DFT results

According to HSE06 + SOC, electrons as charge carriers in ZrMgO3 in R-3 has a thermoelectric power at 900 K and a carrier density of 1e+18 cm⁻³ of -848 μV/K, a thermoelectric power at 900 K and a carrier density of 1e+19 cm⁻³ of -650 μV/K, a thermoelectric power at 900 K and a carrier density of 1e+20 cm⁻³ of -451 μV/K and a thermoelectric power at 900 K and a carrier density of 1e+21 cm⁻³ of -250 μV/K.